Calculated properties

A surface Si atom (bonded to H and 3 Si; 0.5 Å below the adsorbate-free surface's top heavy atom) beside intact adsorbed SiHMe3 on bare Si(100) slab with p(2×2) dimer buckling (coverage 0.85 per nm²) was studied in r2SCAN ΔSCF on r2SCAN+rVV10 geometries (remark: its lab check passed, but had no case like this), where its Si 2p3/2 core-level binding energy (CLBE, from the surface's pre-adsorption vacuum level, aligned to one measured peak) equals 104.90 eV, its ΔE$_{B}$(Si 2p3/2) relative to the substrate line equals 0.65 eV, its initial-state term of ΔE$_{B}$(Si 2p3/2) relative to the substrate line equals 0.63 eV and its Si 2p3/2 final-state shift vs. the substrate line equals 0.02 eV.